[DFT (PBEsol)] Ti2BC(100) surface (P21/m, no. 11), 8.7 Å thick: average nearest-neighbor distance ⟨dNN⟩ = 2.000 Å, extent of the slab's atomic coordinates along the surface normal = 7.345 Å, shortest nearest-neighbor distance = 1.768 Å
[PBE+D3(BJ)] SnZrS4 (P2/m, no. 10), sheet, N = 2 layers: average nearest-neighbor distance ⟨dNN⟩ = 2.557 Å, distance between the outermost atomic planes = 8.750 Å, average interlayer spacing = 5.795 Å